Calculated properties

PBEsol (partly with r²SCAN force constants) + T-matrix and Boltzmann transport run on GaSb, substitutional Y impurity at the Ga site (Y_Ga), zero net charge, vacancy-interstitial-type complex with yttrium off-center, concentration 1x10^20 cm^-3 (remark: the same calculation in r2SCAN missed its lab check; from a small supercell, whose images affect the defect strongly; the host's gap nearly or wholly closes in this functional) finished: lattice thermal conductivity at 300 K (free paths limited by boundaries to 20 nm) = 2.34 W/(m K), lattice thermal conductivity at 300 K (free paths limited by boundaries to 100 nm) = 3.56 W/(m K), lattice thermal conductivity at 300 K (free paths limited by boundaries to 1000 nm) = 5.61 W/(m K)
r²SCAN+rVV10 run on alpha-cristobalite SiO2(101) with mixed OSiMe3/OH termination (2.4 and 2.4 groups/nm², respectively), loss peak (mostly the antisymmetric C-H stretch of CH3 bonded to Si) in the infrared difference spectrum (after less before, reacting groups only, field normal to the surface, 20 cm-1 line width) of the step O-H* + SiMe3(NMe2) → O-SiMe3* + HNMe2, computational cell 1.6 nm² in area (remark: not checked against measurements; one of several forms of this termination; the product may have lower forms) finished: infrared intensity lost (per cell, as that of one line of the same height) = 1.1 km/mol
optB86b-vdW on r²SCAN geometries run on Pd2Si in P-62m, No. 189, substitutional Bi impurity at the Pd site (Bi_Pd), lowest of the nonequivalent sites, elemental-reference or zero-vacancy-energy bounds for the rich limits, equilibrium with other compounds disregarded (remark: not checked against measurements) finished: solution energy (Pd-rich, Bi from bulk Bi) = 2.37 eV, solution energy (Si-rich, Bi from bulk Bi) = 1.36 eV
hybrid DFT (HSE06) run on N on O's site near the interface of amorphous HfO2 on amorphous InGa3Zn2O8, 2.3 Å into the amorphous InGa3Zn2O8 from interface 1, at a site bonded to 2 Ga + 1 In (remark: one site in one model; a metastable level; the glass itself may hold the carrier; includes a wider rearrangement of the stack; not converged with the cell's size; this method missed its lab check; includes rebonding) finished: vertical level above valence band of amorphous InGa3Zn2O8 (charge +1 to +2) = 0.33 eV, relaxation energy after the vertical transition (charge +1 to +2) = 1.74 eV, mass-weighted displacement ΔQ between the charge states (+2/+1) = 25.4 amu^½ Å
HSE06-D3(BJ)//r²SCAN+rVV10 with a CCSD(T) cluster correction run on Ge(111) surface with H termination, reaction GaCH3(g) + H* → GaH(CH3)* (insertion in a surface bond) at a surface Ge atom, slab model with a 1.25 nm² lateral cell (remark: not checked against measurements) finished: adsorption energy before reaction (negative if bound) = -0.37 eV, reaction energy (from the separated reactants to the product) = -1.40 eV
RPBE//r²SCAN+rVV10 run on α-AlF3(01-12) at its sixfold-coordinated site, reaction Al(CF3COO)* + 2 F* → Al vacancy + AlF2(CF3COO)(g) at a top Al atom (originally bonded to 6 F), periodic surface cell, 1.92 nm² in area (remark: not checked against measurements) finished: desorption energy of the etch product = 3.61 eV
DD-PBE0 on HSE06 geometries run on hexagonal La2O3, Si–vacancy defect pair (Si_La–Va_O), charge 0, spin 1/2, on the O site with 4 La at a mean 2.39 Å, about Cs symmetry, nucleus: La with 7 O at 2.33 to 2.77 Å, 3.85 Å from the atom with the most spin, mean of 2 alike (remark: this charge is never the stable one) finished: net spin on the atom (in its Voronoi cell) = 0.005 electrons
hybrid DFT (HSE06) run on MgO, Sc–vacancy defect pair (Sc_Mg–Va_Mg), most stable configuration of each charge state (remark: not checked against measurements) finished: change in formation energy at a hydrostatic volume change of -1.5% (charge -1, Fermi level at the valence band top) = 86 meV, change in formation energy at a hydrostatic volume change of +1.5% (charge -1, Fermi level at the valence band top) = -87 meV, change in formation energy at -2% biaxial strain in the (001) plane in the most favourable orientation (charge -1, Fermi level at the valence band top) = 70 meV, change in formation energy at +2% biaxial strain in the (001) plane in the most favourable orientation (charge -1, Fermi level at the valence band top) = -207 meV, change in formation energy at -1% strain under uniaxial stress along [110] in the most favourable orientation (charge -1, Fermi level at the valence band top) = -9 meV, change in formation energy at +1% strain under uniaxial stress along [110] in the most favourable orientation (charge -1, Fermi level at the valence band top) = -88 meV
rev-vdW-DF2 run on β-Si3N4(0001) covered with NH2 (6.0 nm⁻²) and NH (6.0 nm⁻²), band of the symmetric N-H stretch of NH2 bonded to Hf (the lower in wavenumber of 2 such; one mode per cell) at the reacting site after the step N-HfCl2(NH2)* + NH3 → N-HfCl(NH2)2* + HCl (earlier: HfCl4 binds at N-H and loses Cl as HCl, then NH3 replaces the grafted group's Cl with NH2, releasing HCl), computational cell 1.5 nm² in area (remark: such values missed their lab check in r2SCAN+rVV10; the product may have lower forms) finished: harmonic wavenumber = 3323 cm-1
DFT (r2SCAN) run on surface of amorphous HfO2, initially bare, where 0.8 O per nm² are each replaced by 2 Br, recoil ejection of HfBr from the surface, HfBr with its shared ligands kicked outward normal to the surface, its Hf bonded to 5 surface O atoms and its Br atoms making 1 bonds to surface Hf, Hf 1.65 Å under the uppermost atom, 1.19 nm², 0 K (remark: a learned potential made the glass) finished: mean length of its Hf-O bonds to the surface (before the kick) = 2.10 Å, length of its Br-Hf bond to the surface (before the kick) = 2.80 Å, Hf-Br bond length within the group (before the kick) = 2.70 Å, total Bader charge of the group (before the kick) = 1.89 e, Bader charge of the kicked Hf (before the kick) = 2.53 e, mean Bader charge of the Hf bonded to it (before the kick) = 2.61 e
harmonic transition-state theory on rev-vdW-DF2 run on the reaction CH3CH2I* → CH3CHI* + H* on Ru(0001) precovered with 2.0 CH2CHCHCH2 per nm², 1.02 nm² cell (remark: this method missed its lab check on clean surfaces' barriers; only an estimate, as no saddle converged; further bonds break past the saddle) finished: log10 of the forward rate constant in s⁻¹ (200 °C) = -0.7, log10 of the forward rate constant in s⁻¹ (300 °C) = 1.7, log10 of the forward rate constant in s⁻¹ (400 °C) = 3.4
DFT (r2SCAN) run on CuAl2 in I4/mcm, No. 140, vacancy-mediated K diffusion, Al-site substitutional–vacancy pair, vacancy also on the Al site (remark: not checked against measurements; activation energies built on it missed their lab check) finished: migration barrier (along [001]) = 1.89 eV, upper bound on the migration barrier (in all three dimensions) = 1.95 eV, top of the highest hop in which the guest moves (above the lowest guest-vacancy pair) = 1.71 eV
PBEsol on HSE06 geometries run on theta-Al2O3 in C2/m, Mg on Al's site next to a vacancy of O, charge 0, spin 1/2, on the O site with 3 Al at a mean 1.83 Å and the Al site with 6 O at a mean 1.93 Å, about C1 symmetry (remark: this charge is never the stable one) finished: net spin on all the Al atoms = 0.58 electrons, net spin on all the Mg atoms = 0.11 electrons, net spin on all the O atoms = 0.32 electrons
LC-ωPBE-D3(BJ)/SMD//B3LYP-D4 run on the aqueous cleavage of the Si-H bond of Si(OSiH3)3-H (a cluster model of silicon's native oxide) by OH⁻, 3 further explicit waters, etchant at 1 mol/L, associative path (remark: this method missed its lab check; in ωB97M-V/SMD it lies below a neighboring minimum, so is no barrier from that side) finished: Gibbs energy of the third transition state relative to the separated reactants (H transfer, 25 °C) = 21.5 kJ/mol
DD-PBE0 on HSE06 geometries run on alpha-quartz GeO2, Al–F defect pair (Al_Ge–F_O), charge -1, spin 1/2, about C1 symmetry, nucleus: O with 2 Ge at 1.73 to 1.79 Å, 1.79 Å from the atom with the most spin, the lower in isotropic coupling's size of 2 such (remark: this charge is never the stable one) finished: isotropic ¹⁷O hyperfine coupling a = -61.9 MHz, axial ¹⁷O hyperfine coupling b (A∥ = a + 2b) = -15.1 MHz, quadrupole coupling eQVzz/h of ¹⁷O = -7.25 MHz, net spin on the atom (in its Voronoi cell) = 0.087 electrons
DFT (r2SCAN) run on cubic Y2O3, Al–O defect pair (Al_Y–O_i), charge +2, C1 symmetry, atom: the defect's Al, with 5 O as neighbours finished: on-site force constant (stiffest axis, with all other atoms held) = 25.1 eV/Å², on-site force constant (middle axis, with all other atoms held) = 18.5 eV/Å², on-site force constant (softest axis, with all other atoms held) = 13.6 eV/Å²
LAK on r²SCAN geometries run on amorphous In-Ga-Zn-O (In:Ga:Zn = 1:4:1), O atom (neighbours Ga at 1.84 Å (which has 4 O), Ga at 1.89 Å (4 O), Ga at 1.94 Å (4 O); 2.73 Å from the defect) at an O vacancy (charge +1; the missing O was bonded to 2 Ga and 1 Zn; nearest metals Ga at 1.7 Å, Zn at 1.7 Å, Ga at 2.9 Å, Ga at 3.1 Å and Ga at 3.3 Å) (remark: a learned potential made the glass; this form is never the stable one in HSE06) finished: net s spin on the atom (in its PAW sphere) = 0.007 electrons, net p spin on the atom (in its PAW sphere) = 0.043 electrons
ωB97M-V/SMD//B3LYP-D4 run on SiBN cluster model SiF3-NHBH2 in the intermediate state of its Si–N bond-breaking reaction with OH⁻ in water, 3 further explicit waters, etchant at 1 mol/L, associative path; at this point: adduct finished: Si-N Wiberg bond order (bond to the leaving group) = 0.66, intrinsic atomic orbital charge on the central Si = 1.97 e, intrinsic atomic orbital charge on the leaving N = -0.96 e, Si-O Wiberg bond order (new bond) = 0.70
rev-vdW-DF2 run on clean Si(001)-2×1, band of the Si-N stretch of NH2 bonded to Si (one mode per cell) at the reacting site after the step NH3(g) → NH2* + H* (at the two atoms of one dimer (bare Si and bare Si)), 2.4 nm² cell (remark: the product may have lower forms) finished: harmonic wavenumber = 810 cm-1
LC-ωPBE-D3(BJ)/SMD//B3LYP-D4 run on aqueous-phase hydrolysis of the Ta-O linkage by water in the TaO(OH)2-OTaO(OH)2 cluster representing Ta2O5, hydrolysis in pure water, 2 additional explicit water molecules (remark: this method missed its lab check; in ωB97M-V/SMD it lies below a neighboring minimum, so is no barrier from that side; includes the metal's uptake of water; the metal may hold too few waters; forms with a further bridge, which can be much lower, were left out) finished: Gibbs energy of the transition state relative to the separated reactants (Ta-O breaks, 25 °C) = -16.4 kJ/mol
DFT (r2SCAN) run on Ti3SiC2 in P63/mmc, No. 194, Zn in an interstitial position (Zn_i) finished: Bader charge of Zn = -0.67 e, magnetic moment of Zn = 0 μB, relaxation volume = 11.6 Å³, shortest Zn-Si distance = 2.30 Å, shortest Zn-Ti distance = 2.71 Å
DFT (r2SCAN) run on Cu in Fm-3m, No. 225, (100) cleavage through a layer of substitutional Ni on Cu sites, 3.92 Ni atoms/nm² (1 per 4 primitive surface cells), charge-neutral supercell, cleaved between atomic layers 1.79 Å apart, Ni on the relaxed cleavage surface finished: work function (of the face with Ni) = 4.7 eV
DFT (r2SCAN) run on TaSi2 in P6222, No. 180, substitutional Sc impurity at the Ta site (Sc_Ta) (remark: not checked against measurements) finished: solution energy (against bulk Sc and bulk Ta) = 0.24 eV
DD-r²SCAN run on zinc-blende Si0.5Ge0.5, substitutional Cu impurity at the Si site (Cu_Si), ordered-alloy cell, N↑ − N↓ equivalent to 1 μB with defect charge -2 and 0 μB with defect charge -3 finished: mass-weighted displacement ΔQ between the charge states (-2/-3) = 1.99 amu^½ Å, largest displacement of an atom between the charge states (-2/-3) = 0.08 Å